crystal  symmetry  system  method  remark  result
V-Ru-Cu compound VRuCu2  P4/mmm  -  HSE06  -  DOS within ~0.2 eV of EF 0.522 states/eV per atom; Fermi-surface average of vF 4.269 10⁵ m/s; GH 66.40 GPa; Young's modulus (Voigt–Reuss–Hill average) 180.0 GPa; C11 274.9 GPa; C12 247.8 GPa
YWO4  Cmmm  -1% biaxial strain in the (001) plane  PBEsol  -  DOS within ~0.2 eV of EF 0.401 states/eV per atom; ΔE vs. the undeformed cell 2.111 meV per atom; average in-plane stress (σxx + σyy)/2 (tensile > 0) -2.741 GPa
V-Pt compound V5Pt  Cmmm  -  r2SCAN+SOC  -  DOS within ~0.2 eV of EF 0.799 states/eV per atom
CaCrMnP2 (calcium chromium manganese phosphide)  I-4m2  -  r2SCAN  doubtful: it relaxed to a cell whose proportions differ from the given one's by over 8%  DOS within ~0.2 eV of EF 0.501 states/eV per atom; near-EF spin polarization -27.99 %; largest local magnetic moment (spin contribution) 2.683 μB
BaLaSc2O6 (barium lanthanum scandium oxide)  Fm-3m  -  LDA (VWN)  -  DOS within ~0.2 eV of EF 0.771 states/eV per atom
Ir-Cu compound IrCu  P4/nmm  -  LAK  -  DOS within ~0.2 eV of EF 0.624 states/eV per atom; Fermi-surface average of vF 3.540 10⁵ m/s
MgTaGe  P4/nmm  -  optB88-vdW  -  DOS within ~0.2 eV of EF 0.401 states/eV per atom
Ru-Pt-Al compound Ru4PtAl5  P4/mmm  in the Co4PtAl5 lattice  r2SCAN+rVV10  -  DOS within ~0.2 eV of EF 0.480 states/eV per atom
Hf-Zr-Cu compound HfZr4Cu  P4/mmm  -  LAK  -  DOS within ~0.2 eV of EF 1.043 states/eV per atom
Sr3InO  Pm-3m  +1% biaxial strain in the (001) plane  r2SCAN  -  DOS within ~0.2 eV of EF 0.826 states/eV per atom; direction-averaged Drude plasma frequency 3.072 eV; intraband plasma energy for polarisation parallel to the basal plane 2.991 eV; Drude plasma energy ħω_p along the c axis 3.227 eV; mean ρ0 × λ over crystal directions 22.12 10⁻¹⁶ Ω m²; basal-plane ρλ 24.30 10⁻¹⁶ Ω m²
InAl2NSb2  Cm  in the InGa2NSb2 lattice  HSE06  -  DOS within ~0.2 eV of EF 0.107 states/eV per atom
La5Te (lanthanum telluride)  P4/mmm  in the Y5Te lattice  r2SCAN  -  DOS within ~0.2 eV of EF 1.163 states/eV per atom; direction-averaged Drude plasma frequency 3.731 eV; intraband plasma energy for polarisation parallel to the basal plane 3.950 eV; Drude plasma energy ħω_p along the c axis 3.249 eV; mean ρ0 × λ over crystal directions 14.19 10⁻¹⁶ Ω m²; basal-plane ρλ 12.46 10⁻¹⁶ Ω m²
LaPdIrGe2  I-4m2  -  HSE06  -  DOS within ~0.2 eV of EF 0.614 states/eV per atom
Mg2InN  P63/mmc  -  rMS-RPBEl  -  DOS within ~0.2 eV of EF 0.272 states/eV per atom
Mo-Mn-Fe-Al compound MoMnFeAl  P4mm  +2.4% (100) biaxial strain  HSEsol  -  DOS within ~0.2 eV of EF 0.208 states/eV per atom; Fermi-surface average of vF 3.962 10⁵ m/s; ΔE vs. the undeformed cell 21.80 meV per atom; average in-plane stress (σxx + σyy)/2 (tensile > 0) 11.41 GPa
osmium monoboride  I41md  -  LDA  -  DOS within ~0.2 eV of EF 0.532 states/eV per atom; Fermi-surface average of vF 3.905 10⁵ m/s; direction-averaged Drude plasma frequency 5.071 eV; intraband plasma energy for polarisation parallel to the basal plane 5.219 eV; Drude plasma energy ħω_p along the c axis 4.762 eV; mean ρ0 × λ over crystal directions 9.057 10⁻¹⁶ Ω m²
Ba-Y-Zn compound BaYZn4  Immm  in the CaYZn4 lattice  r2SCAN+SOC  -  DOS within ~0.2 eV of EF 0.760 states/eV per atom
SrPdSb (strontium palladium antimonide)  P-6m2  -  LDA  -  DOS within ~0.2 eV of EF 0.504 states/eV per atom; Fermi-surface average of vF 5.885 10⁵ m/s; GH 24.78 GPa; Young's modulus (Voigt–Reuss–Hill average) 65.61 GPa; C11 135.0 GPa; C12 84.82 GPa
Hf-Pd compound HfPd  P21/m  -  WC  -  DOS within ~0.2 eV of EF 0.667 states/eV per atom; Fermi-surface average of vF 2.957 10⁵ m/s
CsCl-type PdIn  -  ε_[111] = +0.75%, uniaxial  WC  -  DOS within ~0.2 eV of EF 0.366 states/eV per atom; Fermi-surface average of vF 9.599 10⁵ m/s
Y-Zr-Ag compound Y2Zr2Ag  I4/mmm  -  HSE03  -  DOS within ~0.2 eV of EF 1.171 states/eV per atom
Ni-Ga compound Ni8Ga  I4/mmm  -  HSE06  -  DOS within ~0.2 eV of EF 0.238 states/eV per atom; near-EF spin polarization -17.84 %; largest local magnetic moment (spin contribution) 0.833 μB
Mg-Ti-Rh-In compound Mg2TiRh4In  P4/mmm  -  WC  doubtful: the average over energy may be far from the value at the Fermi level itself, and can even change the other way  DOS within ~0.2 eV of EF 0.236 states/eV per atom
CoB  P63/mmc  -  HSE12s  -  DOS within ~0.2 eV of EF 0.131 states/eV per atom